When a surface Al atom (bonded to 3 N and F; 1.8 Å below the adsorbate-free surface's top heavy atom; one of 2 alike) beside intact adsorbed SiH4 on (0001) surface of AlN with three fluorine atoms for every four outermost aluminum atoms (coverage 1.00 per nm²) is calculated with r2SCAN ΔSCF on r2SCAN+rVV10 geometries (remark: its lab check passed, but had no case like this; the slab has an unscreened polarization field; a bond of the surface opens), the ΔBE_final(Al 2p3/2) vs. substrate peak is 0.30 eV.